| Crystal | System | Method | Remark | Total electron-impact ionization cross section at 70 eV [Å²] | Total electron-impact ionization cross section at 100 eV [Å²] | Total electron-impact ionization cross section at 200 eV [Å²] | Total electron-impact ionization cross section at 500 eV [Å²] | Total electron-impact ionization cross section at 1000 eV [Å²] |
|---|---|---|---|---|---|---|---|---|
| gaseous In(hfac) | name: (hexafluoroacetylacetonato)indium | binary-encounter-Bethe (BEB) theory on Hartree-Fock orbitals with an ωB97M-V threshold | not checked against measurements | 17.5 | 18.6 | 16.8 | 11.1 | 7.05 |
| gaseous SnCl4(PMe3) | name: tetrachloro(trimethylphosphine)tin | binary-encounter-Bethe (BEB) theory on Hartree-Fock orbitals with an ωB97M-V threshold | not checked against measurements | 26.8 | 25.8 | 19.9 | 11.4 | 6.85 |
| gaseous TiCl(NH2)3 | name: triamidochlorotitanium | binary-encounter-Bethe (BEB) theory on Hartree-Fock orbitals with an ωB97M-V threshold | not checked against measurements; Hartree-Fock's electronic state may differ from DFT's | 14.1 | 13.8 | 11.1 | 6.62 | 4.03 |
| gaseous SiH3(SMe) | name: (methanethiolato)silane | binary-encounter-Bethe (BEB) theory on Hartree-Fock orbitals with an ωB97M-V threshold | not checked against measurements | 10.8 | 10.2 | 7.69 | 4.33 | 2.58 |
| gaseous PhCHO | name: benzaldehyde | binary-encounter-Bethe (BEB) theory on Hartree-Fock orbitals with an ωB97M-V threshold | not checked against measurements | 14.9 | 14.7 | 11.9 | 7.12 | 4.35 |
| gaseous FeF2(CO)2 | name: dicarbonyldifluoroiron | binary-encounter-Bethe (BEB) theory on Hartree-Fock orbitals with an ωB97M-V threshold | not checked against measurements; Hartree-Fock's electronic state may differ from DFT's | 8.74 | 9.45 | 8.82 | 5.94 | 3.83 |
| gaseous Si(iPr)F2 | name: difluoro(isopropyl)silicon | binary-encounter-Bethe (BEB) theory on Hartree-Fock orbitals with an ωB97M-V threshold | not checked against measurements | 11.9 | 11.9 | 9.86 | 6.00 | 3.69 |
| gaseous GaMe2(dmae) | name: (2-dimethylaminoethoxo)dimethylgallium | binary-encounter-Bethe (BEB) theory on Hartree-Fock orbitals with an ωB97M-V threshold | not checked against measurements | 22.2 | 22.0 | 17.9 | 10.8 | 6.68 |
| gaseous MoClBr | name: bromochloromolybdenum | binary-encounter-Bethe (BEB) theory on Hartree-Fock orbitals with an ωB97M-V threshold | not checked against measurements; Hartree-Fock's electronic state may differ from DFT's | 11.9 | 11.3 | 8.77 | 5.06 | 3.04 |
| gaseous Ni(NH2)2 | name: diamidonickel | binary-encounter-Bethe (BEB) theory on Hartree-Fock orbitals with an ωB97M-V threshold | not checked against measurements; its ionization threshold is unsure; Hartree-Fock's electronic state may differ from DFT's | 8.10 | 8.14 | 6.95 | 4.45 | 2.82 |
| gaseous Bi(vinyl)3 | name: trivinylbismuth | binary-encounter-Bethe (BEB) theory on Hartree-Fock orbitals with an ωB97M-V threshold | not checked against measurements | 19.6 | 18.6 | 14.3 | 8.18 | 4.90 |
| gaseous AsEt | name: ethylarsenic | binary-encounter-Bethe (BEB) theory on Hartree-Fock orbitals with an ωB97M-V threshold | not checked against measurements | 9.86 | 9.27 | 7.00 | 3.95 | 2.36 |
| gaseous In(SiMe3)Cl2 | name: dichloro(trimethylsilyl)indium | binary-encounter-Bethe (BEB) theory on Hartree-Fock orbitals with an ωB97M-V threshold | not checked against measurements | 21.3 | 20.6 | 16.3 | 9.55 | 5.80 |
| gaseous RhI3 | name: rhodium triiodide | binary-encounter-Bethe (BEB) theory on Hartree-Fock orbitals with an ωB97M-V threshold | not checked against measurements; Hartree-Fock's electronic state may differ from DFT's; a ground state's spin is unsure | 19.7 | 18.3 | 13.8 | 7.80 | 4.66 |
| gaseous Ga(allyl)Me2 | name: (allyl)dimethylgallium | binary-encounter-Bethe (BEB) theory on Hartree-Fock orbitals with an ωB97M-V threshold | not checked against measurements | 16.4 | 16.0 | 12.7 | 7.59 | 4.68 |
| gaseous SiH(NiPr2) | name: (diisopropylamido)hydridosilicon | binary-encounter-Bethe (BEB) theory on Hartree-Fock orbitals with an ωB97M-V threshold | not checked against measurements | 21.5 | 20.8 | 16.3 | 9.44 | 5.69 |